At the DFT-r2SCAN level, Cu₅Sn (space group Cmmm) shows an ε1 at 633 nm of -12 and an imaginary part of the dielectric constant at a wavelength of 633 nm of 8.0.